LAK on r2SCAN geometries gives the nearest metal to an H on metal at an O vacancy holding one H (charge -1; with two electrons trapped on metals) in amorphous InGaZnO4 of low density (5.24 g/cm³) (remark: such values missed their lab check; a learned potential made the glass; some sites may ionize in a larger cell; most sites are probably less stable than at charge +1) a mean absolute ⁶⁷Zn quadrupolar coupling constant C_Q over 12 sites where that atom is Zn of 26.0 MHz, a min abs(C_Q) of ⁶⁷Zn over 12 sites where the atom is Zn of 13.7 MHz, a largest absolute ⁶⁷Zn quadrupole coupling constant C_Q among 12 sites occupied by Zn of 52.3 MHz, a SD (1σ) of abs(C_Q) for ⁶⁷Zn over 12 Zn sites of 11.5 MHz, a mean magnitude of the nuclear quadrupole coupling constant C_Q of ⁶⁷Zn over the 3 sites bonded to 2 O and 1 H of 31.0 MHz and a mean magnitude of the nuclear quadrupole coupling constant C_Q of ⁶⁷Zn over the 9 sites bonded to 3 O and 1 H of 24.4 MHz.